According to MACE-MPA-0+D3(BJ) (machine-learned potential), Hf2Pt2S3Se5 (P3m1) (at 2 GPa) has a V/N of 21 Å3/atom. According to PET-OMat-S (machine-learned potential), ZnHg5S2Te4 (P3m1) has an incompressibility of 37 GPa. At the r2SCAN meta-GGA level, Hf2SnS5Te (P3m1) (+4.5% biaxial strain in the (0001) plane, other dimensions held) shows a calculated bandgap of 0.0 eV. At the DFT (PBEsol) level, Cs2AgGeBr5Cl (I4mm, tetragonal) shows a formation enthalpy of -1.2 eV per atom. According to DFT-LDA, MnAuLi (I4mm, tetragonal) has a net spin moment of 1.3 μB/atom. According to PET-OMat-S (machine-learned potential), Ba4Sr3MgSn4 (Pm, monoclinic) (remark: without LO-TO splitting) has a maximum zone-center phonon frequency (no LO-TO splitting) of 164 1/cm. At the DFT (PBEsol) level, ordered GeS0.5Te0.5 (R3m, rhombohedral) ((0001) in-plane biaxial strain of +1.5%) shows a (0001) out-of-plane strain of -1.554 %. At the DFT (PBEsol) level, C19H15NO6S4 (P-1, triclinic) (pressure: 0.5 GPa) shows a calculated bandgap of 0.7 eV.